the molybdenum silicide Mo<sub>2</sub>Si (I4/mmm) was studied in HISS, where its calculated E<sub>gap</sub> equals 0.00 eV.

Within DFT-HSE06, Cd<sub>2</sub>Mg<sub>4</sub>S<sub>5</sub>O (Cm) is found to have a calculated E<sub>gap</sub> of 2.27 eV.